Computed values

[harmonic transition-state theory on RPBE//rev-vdW-DF2] the reaction CH3CH2CH2CH* → CH3CH2CH2C* + H* on Co/Si-terminated CoSi(100): log10 k_fwd (s⁻¹) at 200 °C = 4.7, log10 k_fwd (s⁻¹) at 300 °C = 6.2, log10 k_fwd (s⁻¹) at 400 °C = 7.3, lg(k_rev/s⁻¹) at 300 °C, site-normalised, unit coverages = 10.4